According to hybrid DFT (HSE06), an extra F atom at the dangling bond of a C atom bound to three Si atoms near the interface of SiO2 on the (0001) and (000-1) faces of 4H-SiC (1.0 Å into the 4H-SiC from its (000-1) carbon-face interface with SiO2 (interface 2)) (remark: one site in one model; shallow levels aren't counted; a lower structure may be missing) has a stable charge across the gap of 4H-SiC of 0.00 e.